Formula  Symmetry  expt.  Method  Birefringence Δn  Refr. index
ordered inverse spinel magnesium orthotitanate  -  Mg2TiO4 (cubic, Fd-3m): refractive index = 1.959 (at 589 nm)  r2SCANh, of the electrons alone, at long wavelengths  0.021  1.905
wolframite-type scandium niobate  -  -  r2SCANh, of the electrons alone, at long wavelengths  0.119  2.169
ordered CaTe0.8Se0.2  I-4m2, No. 119  -  HSEsol, of the electrons alone, at long wavelengths  0.041  2.175
Ti5RaO11  P21/c, No. 14  -  r2SCANh, of the electrons alone, at long wavelengths  0.065  2.253
In4SnSe4  Pa-3  -  r2SCAN, of the electrons alone, at long wavelengths  0.000  2.989
magnesium hafnate  R3c, No. 161  -  r2SCAN, of the electrons alone, at long wavelengths  0.026  1.959
K2CuTaSe4  Fddd  -  r2SCAN, of the electrons alone, at long wavelengths  0.346  2.174
Bi24O41P2  P222, No. 16  -  r2SCAN, of the electrons alone, at long wavelengths  0.049  2.336